DFT results

Task: estimate the rev-vdW-DF2 result for H2O adsorbed on Ru(0001).
Answer: d_min(O–Ru), adsorbate O to surface Ru 2.28 Å and O–H bond distance in the adsorbate 0.98 Å